Computed values

Ni at the Σ11 (113)[1-10] symmetric tilt grain boundary in fcc Rh, substituting for Rh, 8.35 solute atoms per nm² | r2SCAN | minimum Ni-Rh internuclear distance 2.46 angstrom | minimum Ni-Ni distance 2.69 angstrom | q_Bader(Ni solute) 0.23 e | additional expansion perpendicular to the boundary plane vs. the clean boundary -0.16 angstrom